Within r2SCAN meta-GGA, NaIr2B2 (I4/mmm) is found to have a formation energy of -0.3 eV per atom. WC-type CrC was studied in r2SCAN meta-GGA, where its magnetization M equals 0.0 Bohr magnetons per atom. Within r2SCAN+rVV10, against HSE06's band edges, interstitial H in CsTbS2 (P63/mmc) (remark: 4f levels left out) is found to have a deepest defect level measured from the nearest band edge of 1.02 eV, a donor level below the CBM of 1.02 eV and an acceptor CTL w.r.t. VBM of 2.05 eV. ZnB2O4 (I-4) was studied in HSE06 hybrid DFT, where its calculated smallest direct gap equals 7.41 eV. Within HSE06 hybrid DFT, Ba6Ga10Al2O23(O2) (C2) is found to have a calculated smallest direct gap of 4.98 eV and a calculated Eg (with SOC) of 4.96 eV. RhPt4 (I4/m) was studied in r2SCAN meta-GGA, where its formation energy equals 0.0 eV per atom. TaMnGa6 (P4/mmm) was studied in r2SCAN meta-GGA, where its ρ_calc equals 8.85 g/cm3, its ΔE vs. competing phases equals 74 meV per atom, its E_coh equals 3.64 eV per atom and its D(EF) equals 0.20 per eV per atom. Within r2SCAN+rVV10, Cs3Ta14W8Sn2Sb4 (C2/m) is found to have a mean specific surface energy of the Wulff polyhedron of 0.36 J m⁻², a Wulff area ratio A_{hkl}/A_total for the dominant form of 87 % and a sphericity of the Wulff shape of 0.39. Within HSE06 hybrid DFT, Ca2HfTiO6 (P21/m) is found to have a calculated smallest direct gap of 4.53 eV. The (100) facet of Hg2Zn2TeSe3 (C2) was studied in r2SCAN+rVV10, where its specific surface energy equals 0.4 J m⁻². PdPt5 (Cmmm) was studied in r2SCAN meta-GGA, where its ρ_calc equals 19.67 g/cm3, its ΔE vs. competing phases equals 5 meV per atom, its E_coh equals 5.43 eV per atom and its D(EF) equals 1.79 per eV per atom. Within r2SCAN+rVV10, the (100) facet of GaCl3 (P2_1/c) (against: GaAs) (remark: about 0.4 eV less on a face of like energy) is found to have an ionisation energy I at the semilocal level of 8.42 eV and an electron affinity (semilocal DFT) of 3.97 eV.